At the HSE06 level, an O vacancy with added N near the interface of amorphous SiO2 on amorphous InGaZnO4 (model 2) (1.8 Å into the amorphous SiO2 from interface 2) (remark: one site in one model; this method missed its lab check) shows an isotropic N-14 hyperfine coupling of the atom with the most spin (charge state 0) of 22.9 MHz. At the HSE06 ΔSCF on r2SCAN+rVV10 geometries level, an O atom (in C6H15O3Si; bonded to C and Si; accepting an H bond from O; one of 3 alike) of the adsorbed product of the step O-H* + Si(OEt)4 → O-Si(OEt)3* + EtOH on α-cristobalite SiO2(101) with 4.9 single silanols per nm² (coverage 0.61 per nm²) (remark: its lab check passed, but had no case like this; the product may have lower forms) shows a core-level O 1s binding energy (from the vacuum level of the adsorbate-free surface, calibrated to one measured line) of 538.12 eV and a core-level O 1s binding-energy shift (relative to the substrate's own line) of 0.16 eV. At the B3LYP-D4/C-PCM with no outer waters level, the aqueous species PtCl3(H2O)⁻ (square-planar coordination, spin singlet) shows a shortest bond length from Pt to Cl of 2.302 Å, a longest bond length from Pt to Cl of 2.347 Å and a bond length from Pt to water of 2.117 Å. According to LDA, magnesium- and molybdenum-codoped wurtzite AlN, with 6.25% and 2.08% of cation sites occupied, respectively (cell and ions relaxed to zero stress, single Al44Mg3MoN48 SQS cell) has a static permittivity perpendicular to c (at fixed strain) of 8.60 and a static permittivity along c (at fixed strain) of 10.69. At the ωB97M-V//ωB97X-D3(BJ) level, gaseous Ge(NH2) (name: amidogermanium) shows a change in the cation's energy on relaxing from the neutral's geometry of -0.05 eV. According to r2SCAN+rVV10, the P21/c monoclinic phase of Hf0.5Zr0.5O2 with Al dopants at 6.25% of cation sites and charge-neutralizing O vacancies at 1.56% of sites (cell and ions relaxed to zero stress, single Hf15Zr15Al2O63 SQS cell) has a monoclinic angle of 99.3 degrees and a volume per cation site of 34.40 Å³. According to rev-vdW-DF2, Pt lattice-matched in-plane to an Mg(0001) substrate (remark: the same calculation in r2SCAN+rVV10 missed its lab check on wetting) has an energy per atom to add monolayer 1 from the unstrained bulk metal (negative if it wets) of 0.01 eV, an energy per atom to add monolayer 2 from the unstrained bulk metal of 0.95 eV, an energy per atom to add monolayer 3 from the unstrained bulk metal of 0.15 eV, a change in surface energy from the first monolayer, against the bulk metal of 0.03 J/m² and an energy per atom to bury the first monolayer under the substrate's top layer of -1.07 eV. According to CCSD(T)//PBE0-D3(BJ), the gas-phase reaction TiCl4 + H2S → TiCl3(SH) + HCl (remark: not checked against measurements; the barrier from the reactants' complex may be much higher) has an activation enthalpy at 298 K (one step, from separated reactants) of 91.2 kJ/mol. At the HSE06-D3//r2SCAN+rVV10 level, bis(1,4-di-tert-butyl-1,4-diazabutadiene)cobalt adsorbed on hydroxylated α-Al2O3(0001), with 15.3 bridging OH per nm² (molecularly adsorbed at 0.73 per nm²) (remark: not checked against measurements) shows an adsorption energy (negative if bound) of -1.26 eV. According to CCSD(T)//ωB97X-D3(BJ), gaseous Sc(OMe) (name: methoxoscandium) (remark: not checked against measurements) has an anion vertical detachment energy of 0.53 eV. According to a collision-limit estimate on PBE0-D3(BJ), the gas-phase reaction GeCl3(acac) → GeCl2(acac) + Cl (acac: acetylacetonato) (remark: not checked against measurements) has a log10 of an upper bound on the high-pressure rate constant in s⁻¹ (200 °C) of -19.1, a log10 of an upper bound on the high-pressure rate constant in s⁻¹ (300 °C) of -12.9 and a log10 of an upper bound on the high-pressure rate constant in s⁻¹ (400 °C) of -8.4. At the ωB97X-D3(BJ) level, the gas-phase reaction between SiF4 and SiH3 yielding SiF3 and SiH3F by abstraction shows a reaction entropy at 298 K and 1 bar of 20.7 J/(mol K) and a zero-point contribution to the reaction enthalpy of 5.3 kJ/mol. According to r2SCAN, a freestanding 0.84-nm-thick (10-10)-oriented thin film of molybdenum monophosphide [P-6m2] (non-symmetric slab, 6 layers of atoms, phosphorus-terminated upper face decorated with ordered chlorine adatoms at an areal density of 9.7 nm⁻²) has a height of Cl above the film's highest atom of 2.04 Å and a shortest distance from adsorbed Cl to P of 2.04 Å. At the HSE06 (partly with r2SCAN force constants) + T-matrix and Boltzmann transport level, an Al-on-Si substitution (AlSi) in 4H-carborundum (4H polytype, Si(h) site, q = -1, no phonon-carrier scattering, directionally averaged) (remark: the same calculation in r2SCAN missed its lab check on dopants that give free carriers; the defect's scattering is probably a little low) shows a lattice thermal conductivity at 300 K (1e17 defects/cm³) of 471 W/(m K), a lattice thermal conductivity at 300 K (1e18 defects/cm³) of 471 W/(m K), a lattice thermal conductivity at 300 K (1e19 defects/cm³) of 465 W/(m K), a lattice thermal conductivity at 300 K (1e20 defects/cm³) of 420 W/(m K) and a lattice thermal conductivity at 300 K (1e21 defects/cm³) of 287 W/(m K). According to CCSD(T)//ωB97X-D3(BJ), the gas-phase dissociative electron attachment e⁻ + TeMe(SMe) → Te(SMe)⁻ + CH3 (remark: not checked against measurements) has a thermochemical threshold energy at 0 K of 0.17 eV. According to r2SCAN with semicore states, an O atom (bonded to 3 In at 2.02 to 2.16 Å) in amorphous multicomponent oxide with In, Ga and Zn cations in a mole ratio of 2:1:1 (melt-quench model no. 4, without defects) (remark: such values missed their lab check; a learned potential made the glass) has a quadrupole coupling C_Q of ¹⁷O of 4.48 MHz. According to r2SCAN, a Zn atom (with a share of the trapped electrons; neighbours O at 1.98, 2.01 and 2.09 Å; nearest metal Zn at 2.57 Å; 4.43 Å from the defect) at interstitial H (charge -1; as a hydroxyl; nearest metals Zn at 2.5 Å, Zn at 2.5 Å, Zn at 2.5 Å, Zn at 2.6 Å and Zn at 3.1 Å) in amorphous multicomponent oxide with In, Ga and Zn cations in a mole ratio of 1:1:4 (remark: a learned potential made the glass; metals trap two of the electrons, and in HSE06 such forms are almost never as stable as charge +1) has a gain of s electrons in the atom's sphere (relative to the same atom without the defect) of 0.07. According to r2SCAN, beryllium- and titanium-codoped wurtzite AlN, with 12.5% and 12.5% of cation sites occupied, respectively (fully relaxed, single Al36Be6Ti6N48 SQS, single domain) (remark: not checked against measurements) has a piezoelectric constant e33 of 2.06 C/m², a piezoelectric constant e31 of -0.53 C/m², a piezoelectric constant e15 of -0.16 C/m² and a piezoelectric constant e31,f of a clamped film of -1.40 C/m². At the r2SCAN level, W at an interstitial site (W(i)) in diamond cubic elemental silicon (at the energy minimum of the migration path) (remark: this method missed its lab check) shows a lowest principal value of the elastic dipole (positive if it expands the crystal) (charge +1, Fermi level at the valence band top) of 2.6 eV, a middle principal value of the elastic dipole (positive if it expands the crystal) (charge +1, Fermi level at the valence band top) of 2.9 eV and a highest principal value of the elastic dipole (positive if it expands the crystal) (charge +1, Fermi level at the valence band top) of 2.9 eV. At the HSE06 on r2SCAN geometries level, an H atom (neighbours Zn at 1.62 Å (which has 4 O), Zn at 1.69 Å (3 O); nearest O at 2.20 and 2.65 Å) at interstitial H (charge 0; as H on metal; nearest metals Zn at 1.6 Å, Zn at 1.7 Å, Ga at 2.6 Å, Zn at 2.7 Å and Zn at 2.9 Å) in gallium zinc oxide (amorphous, 1 Ga per 2 Zn) (remark: a learned potential made the glass; the structure isn't a minimum in HSE06; this form is never the stable one in HSE06) shows a net s spin on the atom (in its PAW sphere) of 0.111 electrons. At the r2SCAN+rVV10 level, a freestanding HfO2 membrane with (101) faces and 8 cation layers, derived from the polar oIII polymorph (Pca2_1) (polarized along c, with OH⁻ and H⁺ bound to the positive and negative surfaces respectively, each at a coverage of 2 per 36 Å²) (remark: not checked against measurements; sensitive to the arrangement of H) shows a vacuum level at the polarization's positive face minus that at its negative face of 0.00 eV and a change in ionisation energy from the bare film (from the bulk band edge, mean of both faces) of -1.39 eV. At the PBEsol on r2SCAN geometries level, W hopping between interstitial positions in dimolybdenum nitride [I41/amd] (remark: not checked against measurements; the host's order may not be its lowest; the perfect host can distort, which makes this less sure; a lower, rearranged form of the interstitial may be missing) shows an energy of the true interstitial above the lowest form, where it takes a host atom's site of 0.30 eV. At the LAK on r2SCAN geometries level, an In atom (bonded to 6 O; 2.66 Å from the defect) at interstitial H (charge +1; as a hydroxyl; nearest metals In at 2.4 Å, In at 2.7 Å, In at 2.8 Å, In at 2.9 Å and In at 3.3 Å) in indium zinc oxide (amorphous, 2 In per 1 Zn) (remark: such values missed their lab check, which had only other elements; a learned potential made the glass; the sign means little, as η is near 1) shows a quadrupole coupling C_Q of ¹¹⁵In of 187 MHz. At the HSE06 level, Ca2 Ir2 Si1 [C2/c] (r2SCAN-relaxed structure, b < c < a) shows a mean Fermi velocity of 6.19 ×10⁵ m/s.